When monoclinic TiNbAl$_{6}$ (C2/m, #12) (-1.2% biaxial strain in the (100) plane) is calculated with GGA-PBEsol, the a is 9.415 Å, the b is 3.772 Å, the lattice parameter c is 7.552 Å, the mass per unit volume is 4.093 g/cm3, the average distance from each atom to its closest neighbor is 2.664 Å and the shortest Al–neighbor distance in the first coordination shell is 2.653 Å.
When Fe6PtNi (P4/mmm) (+2% biaxial strain in the (001) plane) is calculated with PET-OMat-S (machine-learned potential) (remark: doubtful: it relaxed to a cell whose proportions differ from the given one's by over 8%), the total energy per atom referenced to zero strain is 1.021 meV per atom and the mean in-plane normal stress in the tension-positive convention is 0.506 GPa.
When orthorhombic Pb$_{4}$C$_{3}$Ge (Amm2, #38) is calculated with r²SCAN, the longest C–neighbour distance in the first coordination sphere is 2.479 Å.
When w-BN (P6$_{3}$mc, #186) (-1.5% biaxial strain in the (0001) plane) is calculated with GGA-PBEsol, the frequency of the lowest Γ-point optical mode (negative values denote imaginary frequencies) is 470.7 cm^-1.